## Au1 Li3 S2 (space group P4$_{2}$/mcm), gap: HSE06, wavelength: 1550, thickness: 500
r²SCAN with independent particles and HSE06's gap, at 1550 nm results
refractive index at 1550 nm (for photon energies below the direct gap): 2.26
birefringence Δn at 1550 nm for a photon energy below the direct gap: 0.002